DFT results

* amorphous SiO2 with 4.1 OH per nm², surface O atom (bonded to Si, and to Mo of the adsorbate; accepting an H bond from O; 0.6 Å below the adsorbate-free surface's top heavy atom) beside the adsorbed product of the step O-H* + O-Mo(NtBu)2(NMe2)* → (O)2Mo(NtBu)2* + HNMe2 (earlier: Mo(NtBu)2(NMe2)2 binds at O-H and loses NMe2 as HNMe2), coverage 0.69 per nm²: r²SCAN ΔSCF on r²SCAN+rVV10 geometries (remark: its lab check passed, but had no case like this; one small patch, and a learned potential made the glass; the surface is metastable, as it has a lower form; the product may have lower forms) oxygen 1s ionisation energy referred to the adsorbate-free surface's vacuum level after calibration against a single measured line 537.25 eV, O 1s CLS relative to the substrate component -0.96 eV, initial-state contribution to the O 1s core-level shift relative to the substrate peak -0.09 eV, O 1s core-level shift from the substrate line (final-state part only) -0.87 eV
* bare α-Al2O3(0001), surface O atom (bonded to 5 Al; 2.2 Å below the adsorbate-free surface's top heavy atom; one of 3 alike) beside reacted Cl2 (split into Cl (on O) and Cl (on Al)), coverage 0.73 per nm²: HSE06 ΔSCF on r²SCAN+rVV10 geometries (remark: its lab check passed, but had no case like this; other products may be lower) oxygen 1s ionisation energy referred to the adsorbate-free surface's vacuum level after calibration against a single measured line 535.67 eV, O 1s CLS relative to the substrate component 0.44 eV
* Mo(110)-(2×1)-O (θ = 1/2, 3-fold hollow sites), surface O atom (bonded to 3 Mo, and to Ru of the adsorbate; 0.1 Å above the adsorbate-free surface's top heavy atom) beside reacted (benzene)(1,3-cyclohexadiene)ruthenium (split into C6H8Ru (on Mo and O) and C6H6 (with no bond to the surface)), surface coverage 0.89 nm⁻²: PBEsol ΔSCF on r²SCAN+rVV10 geometries (remark: its lab check passed, but had no case like this; other products may be lower) Fermi-referenced O 1s XPS binding energy calibrated to a single measured peak 530.92 eV
* hydroxylated bixbyite Y2O3(111), with 3.1 bridging OH per nm², surface O atom (bonded to 2 Y, and to Hf of the adsorbate; 0.3 Å above the adsorbate-free surface's top heavy atom) beside the adsorbed product of the step O-H* + HfCl4 → O-HfCl3* + HCl, coverage 0.52 per nm²: r²SCAN ΔSCF on r²SCAN+rVV10 geometries (remark: its lab check passed, but had no case like this; the product may have lower forms) oxygen 1s ionisation energy referred to the adsorbate-free surface's vacuum level after calibration against a single measured line 533.17 eV, O 1s CLS relative to the substrate component 0.28 eV, initial-state contribution to the O 1s core-level shift relative to the substrate peak 0.22 eV, O 1s core-level shift from the substrate line (final-state part only) 0.06 eV
* a-InGaZnO4 functionalized with OH at 6.9 groups/nm², surface O atom (bonded to H and Ga, and to W of the adsorbate; donating an H bond to O; 1.4 Å below the adsorbate-free surface's top heavy atom) beside the adsorbed product of the step O-WF5* + H2O → O-WF4(OH)* + HF (earlier: WF6 binds at O-H and loses F as HF), surface coverage 0.86 nm⁻²: HSE06 ΔSCF on r²SCAN+rVV10 geometries (remark: its lab check passed, but had no case like this; one small patch, and a learned potential made the glass; the surface is metastable, as it has a lower form; the product may have lower forms) oxygen 1s ionisation energy referred to the adsorbate-free surface's vacuum level after calibration against a single measured line 537.10 eV, O 1s CLS relative to the substrate component 2.57 eV
* hydroxylated m-HfO2(-111) with terminal and bridging OH coverages of 2.3 and 2.3 nm⁻², surface O atom (bonded to 3 Hf, and to Ti of the adsorbate; 1.3 Å below the adsorbate-free surface's top heavy atom) beside the adsorbed product of the step O-H* + Ti(OiPr)4 → O-Ti(OiPr)3* + iPrOH, surface coverage 0.76 nm⁻²: r²SCAN ΔSCF on r²SCAN+rVV10 geometries (remark: its lab check passed, but had no case like this; the product may have lower forms) oxygen 1s ionisation energy referred to the adsorbate-free surface's vacuum level after calibration against a single measured line 535.08 eV, O 1s CLS relative to the substrate component -0.12 eV, initial-state contribution to the O 1s core-level shift relative to the substrate peak -0.12 eV, O 1s core-level shift from the substrate line (final-state part only) 0.00 eV
* TiSi2(001) (Strukturbericht C54, clean surface), O atom (in ClMoO2; bonded to Mo, and to Si and Ti of the surface) of reacted MoO2Cl2 (split into ClMoO2 (on Si and Ti) and Cl (on Ti)), surface coverage 0.64 nm⁻²: RPBE ΔSCF on r²SCAN+rVV10 geometries (remark: its lab check passed, but had no case like this; the thin slab distorts; the surface is metastable, as it has a lower form; other products may be lower) Fermi-referenced O 1s XPS binding energy calibrated to a single measured peak 530.51 eV
* clean β-Si3N4(0001) surface, O atom (bonded to H and C; donating an H bond to O) of intact adsorbed acetylacetone (enol), surface coverage 0.67 nm⁻²: HSE06 ΔSCF on r²SCAN+rVV10 geometries (remark: its lab check passed, but had no case like this; the surface is metastable, as it has a lower form; at best metastable, as a reacted form is lower; less sure, as electrons probably drifted into a level that the hole pulls down) oxygen 1s ionisation energy referred to the adsorbate-free surface's vacuum level after calibration against a single measured line 539.85 eV
* Ru(0001), with a full layer of H in fcc hollows, O atom (in HO2; bonded to O, and to 2 Ru of the surface) of reacted O2 (turned into HO2 (with H from the slab, on Ru)), coverage 0.99 per nm²: RPBE ΔSCF on r²SCAN+rVV10 geometries (remark: other products may be lower) Fermi-referenced O 1s XPS binding energy calibrated to a single measured peak 531.32 eV
* (2×1)-reconstructed Si(100) surface with each dimer atom capped by one Cl, O atom (in CH2O2; bonded to C, and to Si of the surface) of reacted HCOOH (inserted into a surface Si-Si bond), surface coverage 0.85 nm⁻²: HSE06 ΔSCF on r²SCAN+rVV10 geometries (remark: other products may be lower) oxygen 1s ionisation energy referred to the adsorbate-free surface's vacuum level after calibration against a single measured line 537.34 eV
* bare NiSi(010), in the setting Pnma, whose b is the shortest axis, O atom (bonded to 2 H, and to Si of the surface) of intact adsorbed H2O, coverage 0.89 per nm²: r²SCAN ΔSCF on r²SCAN+rVV10 geometries (remark: its lab check passed, but had no case like this; the thin slab distorts; the surface is metastable, as it has a lower form) Fermi-referenced O 1s XPS binding energy calibrated to a single measured peak 534.27 eV
* Mo(110)–monoclinic HfO2(010)–Mo(110) junction with O added at an areal density of 5.6 nm⁻², O atom (bonded to 2 Hf at 2.18 to 2.22 Å and 2 Mo at 2.19 to 2.25 Å; 1.7 Å into the monoclinic HfO2(010) from the electrode's outer plane) in a stack: PBEsol ΔSCF on r²SCAN geometries (remark: atoms' shifts narrowly missed their lab check; one small model of the interface; the oxide's binding energies are probably too high) XPS binding energy of O 1s with respect to the Fermi level, calibrated to a single experimental line 530.82 eV